First-principles data

HSE03 run on ScBi2AlO6 [R3] finished: calculated smallest direct gap = 2.524 eV